Calculated properties

Compound, System, Method, Remark, Result
Si0.09375Ge0.90625/MgS0.5Se0.5 on Ge(110), -, HSE06 + SOC, this method failed a lab check: barrier for electrons, electron barrier from the first layer into the second 0.401 eV
Ga/AlGaAs2(110) interface, -, r²SCAN, -, interface energy 0.68 J/m²
Ru(0001) on SnO2(101) (rutile type), -, r2SCAN+rVV10, -, spacing 1.78 Å
"V3Si/Si(001) interface, with In segregated at the interface", -, r2SCAN with HSE06 band edges, this method failed its lab check, electron barrier 0.54 eV; hole barrier 0.58 eV
P41212 MgAs4(100) on F-43m ZnSe(110), -, r2SCAN+rVV10 with HSE06 band edges, -, valence offset (film less substrate) 1.03 eV; conduction offset (film less substrate) 0.09 eV
Th(110)/NiAl(110) stack, -, r2SCAN+rVV10, -, work of separation 2.41 J/m²; shortest distance across 2.69 Å; contact potential -1.76 eV
a-Pr0.7La0.3O0.91N0.39 in contact with GaN, -, r2SCAN with hybrid band edges, a learned potential made the glass; 4f levels left out, hole barrier -0.694 eV
"interface between largely disordered BaNb and a-Al2O3, interfacial oxygen 7 nm⁻²", -, r²SCAN, a learned potential made the glass; this method failed its lab check, effective work function 3.250 eV
substitutional S on the As or P site at the In0.5Ga0.5As/InP(001) heterointerface, impurity sheet density 0.72×10¹⁴ cm⁻², r²SCAN, -, segregation energy (from the interior of InP) -0.04 eV; segregation energy (from the interior of In0.5Ga0.5As) -0.06 eV
a-SiO2/mostly crystalline HfO2 interface with a 50/50 B/Ca mixed-oxide layer at 10.9×10¹⁴ cations per cm², -, r2SCAN with HSE06's opening, a learned potential made the glass; this method failed its lab check, calculated slab gap 4.919 eV
rhombohedral LaAlO3(01-12)/Ir(100) stack, -, r2SCAN+rVV10, an idealized interface; this method failed its lab check, inverse interface capacitance with relaxed ions 1.0 m²/F; added equivalent oxide thickness with relaxed ions 0.3 Å
Al(111)/SrBi2O4(100) interface, -, r2SCAN+rVV10 with HSE06 band edges, this method failed a lab check: a barrier's change between two metals on one substrate, electron barrier 0.92 eV; hole barrier 2.61 eV
R-3m CuGaO2(01-12) on Fd-3m ZnCr2O4(100), -, r2SCAN+rVV10 with HSE06 band edges, -, valence offset (film less substrate) 0.41 eV; conduction offset (film less substrate) -1.40 eV
CaF2(111) deposited on LiF(100), -, r2SCAN+rVV10 with HSE06 band edges, -, valence offset (film less substrate) -0.15 eV; conduction offset (film less substrate) -2.50 eV
W0.75Mo0.25Te2/HfSSe bilayer, -, r2SCAN+rVV10 with HSE06 band edges, "unreliable, as it has next to no gap; this method failed a lab check: barrier for holes", hole barrier from the lower sheet into the upper -1.271 eV
Cr3Ge/Ga2AsSb(110) interface, -, r2SCAN with HSE06 band edges, this method failed its lab check, electron barrier 0.15 eV; hole barrier 0.27 eV